{"compound": "WMo", "space_group": "Cmmm", "system": "-2% biaxial strain in the (100) plane", "method": "EAM (force field)", "cell volume per atom [A^3/atom]": 15.5}
{"compound": "TiTa3Co8", "space_group": "P3m1, no. 156", "system": "-0.75% uniaxial deformation along [0001]", "method": "DFT-LDA", "cell volume per atom [A^3/atom]": 11.7}